Compound & Space group & Case & Theory & Remark & Core-level Rh 3d binding-energy shift (relative to interstitial Rh at charge -1) [eV] \\
\hline
4H-CSi & P6$_{3}$mc, no. 186 & $\mathrm{Rh_{Si}}$, 4H polytype, charge +1, on the Si site with 4 C at 1.89 to 1.90 Å, atom: Rh with 4 C at 1.97 to 2.00 Å, part of the defect & HSE06 ΔSCF on r2SCAN geometries & such values missed their lab check, which had only other elements & 3.17 \\